PBEsol gives Sn_{i} migration in bixbyite scandium(III) oxide (path: the lowest for long-range travel, charge +4) (remark: not checked against measurements) an activation barrier for hopping of 2.29 eV.

HSE06 ΔSCF predicts that an O atom (bonded to 1 H at 0.97 Å, 1 Zn at 2.00 Å, 1 In at 2.13 Å and 1 Hf at 2.37 Å; bonded to the added H; 0.1 Å into the amorphous InGa3Zn2O8 from the interface) at a Ga vacancy with added 3 H (charge +3; spin moment 1 μB; 2.4 Å into the amorphous InGa3Zn2O8 from the interface) in a stack of a-HfO2 on a-InGa3Zn2O8 (remark: atoms' shifts narrowly missed their lab check; one small model of the interface; the mean of any spin-split line; includes a wider rearrangement of the stack; an unsure alignment; atoms move off their sites) has an O 1s core-level shift (CLS) referenced to the same atom in the defect-free cell of 2.80 eV.

HSE06 (partly with r2SCAN force constants) + T-matrix predicts that Au_{Ga} in GaAs (gallium monoarsenide) (charge state 0, 2 unpaired spins) (remark: not checked against measurements; leaves out scattering by the defect's spin or reorientation; rough, as its electronic state depends on the k-points) has a first (lowest) phonon-scattering resonance frequency, from phase shifts, whether sharp or broad of 1.2 THz.

TASK predicts that complex of one oxygen vacancy and 2 hydrogen atoms near the a-Al2O3/a-SiO2 interface (2.6 Å deep in a-Al2O3, measured from interface 1) (remark: one site in one model; one charge is only metastable; the passivant doesn't stay bonded at the defect; includes a wider rearrangement of the stack; the same calculation in HSE06 missed its lab check) has a defect level (+3/+2) above E_V of a-Al2O3 of -1.37 eV.

RPBE//rev-vdW-DF2 predicts that the MoI4* → MoI3* + I* step on Si-terminated Mo3Si(110) at a CH3 precoverage of 7.4 nm⁻² (periodic surface cell of 1.35 square nanometres) (remark: the layer has a lower arrangement that the search missed; the layer rearranges into a higher form than its reference, and a lower one may exist; only an estimate, as no saddle converged; it binds differently on the clean surface) has a change in transition-state energy from the clean surface, with both energies relative to the gas of 3.69 eV.

DD-r2SCAN predicts that P on C's site next to Sc on Si's site in 4H-SiC (space group P63mc) (in its lowest form at each charge) (remark: not checked against measurements) has a minimum principal component of the elastic dipole tensor for q = 0 (positive = expansive) of 16.7 eV, a median of the three elastic dipole tensor eigenvalues for the defect with charge 0 (positive when the crystal tends to expand) of 36.5 eV and a largest principal value of the elastic dipole tensor in charge state 0 (positive for lattice expansion) of 36.5 eV.

rev-vdW-DF2 gives outward O migration at the mixed Ru/Si termination of CsCl-type RuSi(110) (initial state: most stable site 2.15–4.3 Å deep, final state: most stable subsurface site down to 2.15 Å, moving atom: the most weakly adsorbed of 7 O per cell (9.6 nm⁻²), others remain adsorbed) (remark: not checked against measurements; the layer reconstructs the surface, and other reconstructions may be lower; a whole plane shifted sideways, so it may depend on the slab's size; the saddle leads to a state with another adatom moved; not the effective barrier, as the route passes a lower minimum that would trap the atom) an energy of the saddle point relative to the starting site, without zero-point energy of 0.69 eV.

RPBE predicts that one bromine atom captured by a single vacancy in Ni (nickel) (space group Fm-3m) (ferromagnetic state, 12-fold Ni-coordinated Br, including the cost of creating the vacancy, HBr as Br source and H2 as by-product) (remark: not checked against measurements) has an energy of solution ΔE_sol (ZPE not included) of 3.23 eV and a zero-point-corrected energy of solution ΔE_sol of 3.22 eV.

r2SCAN predicts that the H_{i}–Mg_{Ga} center in GaP (gallium monophosphide) (charge 0, atom: P with 1 H at 1.41 Å and 3 Ga at 2.37 to 2.38 Å, 1.4 Å from the defect) has a ground-state Bader charge of P of -0.06 e and a Δq_Bader(P) relative to the pristine bulk of 0.74 e.

r2SCAN on r2SCAN+rVV10 geometries predicts that one Ne atom in amorphous ZnSnO3 (at one cell's bottleneck, in a ring of 4 Sn, 1 Zn and 5 O atoms, centred 1.63 Å from the nearest atom of the undisturbed glass, closest contact Ne to O 2.20 Å) (remark: not checked against measurements; a learned potential made the glass; the energy may include a settling of the glass; a lower site may be missing) has a diffusion activation energy E_D (maximum along the most favourable pathway through the glass, measured from the most stable site) of 1.59 eV.

DD-PBE0 on HSE06 geometries gives the V_{Hf}–W_{Hf} center in HfZrO4 (hafnium zirconate) (space group Pc) (polar orthorhombic phase, Hf and Zr in alternate (001) planes, charge -1, spin 1/2, about C1 symmetry, nucleus: O with 1 Hf at 2.12 Å, 1 Zr at 2.15 Å and 1 O at 2.23 Å, with the most spin) (remark: this charge is never the stable one) a ¹⁷O isotropic hyperfine coupling constant of -41.9 MHz, a uniaxial hyperfine constant b of the oxygen-17 nucleus (A∥ = a + 2b) of -124 MHz, a C_Q(¹⁷O) of -13.7 MHz and a Voronoi spin population of the atom of 0.820 electrons.

HSE06 predicts that a V_O defect in the vicinity of the interface between HfO2 and the In-terminated (001) surface of InP (0.3 Å into the amorphous HfO2 from interface 1, the upper cation-terminated (001) face of InP against HfO2, at a site bonded to 1 Hf + 2 In) (remark: one site in one model; shallow levels aren't counted; includes a wider rearrangement of the stack; a lower structure may be missing) has a stable charge state across the InP band gap of 2 e.

r2SCAN+rVV10 on r2SCAN geometries gives an extra Ge atom in amorphous AlN (charge 0, mean over cells) (remark: not checked against measurements; a learned potential made the glass; a lower path may be missing) a barrier to diffuse 10 Å from its lowest-energy site of 4.36 eV.

HSE06 gives Pt on Si's site with added H near the interface of SiO2 on Si(001) (3.6 Å into the Si from interface 1) (remark: one site in one model; not checked against measurements) an energy required to remove H as a free atom with E_F at the bottom of the Si conduction band of 2.53 eV.

r2SCAN-D4/SMD//B3LYP-D4 gives the aqueous oxidation of the Si-H bond of Si(OH)3-H by H2O2 with HF (3 further explicit waters, etchant at 1 mol/L, its parts already together, multistep oxidation) (remark: this method missed its lab check) a free energy of activation ΔG_act (25 °C, max. rise from reactants or any prior minimum) of 63.6 kJ/mol and a log10 of the reaction rate per bond in 1/s from the Eyring equation at 25 °C with the preassociated etchant complex at 1 M of 1.7.

HSE06 predicts that Sr_{Y} in rhombohedral yttrium oxide fluoride (remark: this charge state isn't settled) has a r_min(Sr–O), charge state q = +3 of 2.39 Å, a Sr dopant offset from the lattice site at q = +3 of 0.15 Å, a r_min(Sr–O), charge state q = +2 of 2.37 Å, a Sr dopant offset from the lattice site at q = +2 of 0.13 Å, a r_min(Sr–O), charge state q = +1 of 2.38 Å and a Sr dopant offset from the lattice site at q = +1 of 0.08 Å.

HSE06 on r2SCAN geometries gives an O atom (bonded to 3 Ga; to 4 Ga without the defect; 3.52 Å from the defect) at an O vacancy (charge +2; the missing O was bonded to 2 Ga and 1 Zn; nearest metals Zn at 1.7 Å, Ga at 2.2 Å, Ga at 2.6 Å, Ga at 3.1 Å and Zn at 3.1 Å) in amorphous ternary oxide containing gallium and zinc in a mole ratio of 2 to 1 (remark: such values missed their lab check; a learned potential made the glass; includes a lasting rearrangement of the glass) a ¹⁷O quadrupole coupling constant (C_Q) of 6.18 MHz.

HSE06-D3(BJ)//r2SCAN+rVV10 gives the reaction O-AlMeCl* + OH → O-AlMe(OH)* + Cl (ligand's substitution by a radical; following O-H* + AlMe2Cl → O-AlMeCl* + CH4; the grafted Al is bonded to one O and one OH of the surface) on hydroxylated (101) surface of α-cristobalite SiO2, 4.9 OH nm⁻², all single silanols (1.63 nm² simulation cell) (remark: not checked against measurements) an E(separated products) − E(separated reactants) of -0.48 eV, an E(adsorbed products) − E(separated reactants), before desorption of -0.90 eV and an E_des of the gaseous product of 0.42 eV.

r2SCAN gives a near-interface V_O at the 4H-SiC(11-20)/SiO2 interface (1.2 Å into the amorphous SiO2 from interface 1, total charge 0, reaction: Si-Si + H2 → Si-H + H-Si) (remark: one path at one site in one model; not checked against measurements) a ΔE_IS vs. neutral site + H2(g) of 0.00 eV, a relative energy of the transition state (zero: separated neutral site and H2 gas molecule) of 1.54 eV and a FS energy referenced to the separated reactants, neutral site and gas-phase H2 of -0.68 eV.

Experiment gives W (Im-3m) a work function of 4.54 eV (filament). PBEsol gives the (501) surface plane of W (wolfram) (space group Im-3m) (unreconstructed (100) vicinal) (remark: not checked against measurements) a work function φ of 4.12 eV.

r2SCAN+rVV10 gives a Co atom (bonded to 7 C) of intact adsorbed CoCp(CO)2 on clean anatase-TiO2(101) slab (θ = 0.86 nm⁻²) a minimum bond distance r_min(Co–C) of 1.69 Å, a largest bonded Co–C distance of 2.10 Å and a vertical distance above the highest heavy atom of the adsorbate-free surface of 2.7 Å.

RPBE ΔSCF on r2SCAN+rVV10 geometries predicts that a Mo atom (bonded to 4 N, and to O and Ru of the surface) of intact adsorbed Mo(NtBu)2(NMe2)2 on Ru(0001) surface with a 1/4 ML p(2×2) oxygen adlayer in hcp hollow sites (θ = 0.57 nm⁻²) (remark: not checked against measurements; less sure for a transition metal in a compound) has a core-level Mo 3d5/2 binding-energy shift (relative to Mo bonded to 4 N in gaseous Mo(NtBu)2(NMe2)2, after adding the adsorbate-free surface's work function) of -0.62 eV.

DD-PBE0 on HSE06 geometries gives the N_{i}–Sc_{Ga} center in GaN (gallium mononitride) (charge +2, spin 1/2, about Cs symmetry, nucleus: N with 1 N at 1.18 Å, 1 Ga at 2.04 Å and 1 Sc at 2.37 Å, part of the defect and with the most spin, mean of 2 alike) a ¹⁴N Fermi contact hyperfine constant of 10.8 MHz, a nitrogen-14 anisotropic hyperfine parameter (A∥ − a)/2 of 21.2 MHz, a ¹⁴N NQCC of 4.74 MHz and a Voronoi spin population of the atom of 0.373 electrons.

HSE06 gives Au_{Cd} in zinc-blende cadmium(II) sulfide (space group F-43m) (atoms exchanged with reservoirs of the pure elements) (remark: not checked against measurements) a defect formation energy with E_F halfway between the VBM and CBM of 2.71 eV, a preferred defect charge q with the electron chemical potential at mid-gap of -1 e, a ΔE_f(q = +2) with the Fermi energy at the VBM of 2.19 eV, a ΔE_f(q = 0) with the Fermi energy at the VBM of 2.85 eV and a ΔE_f(q = -1) with the Fermi energy at the VBM of 3.77 eV.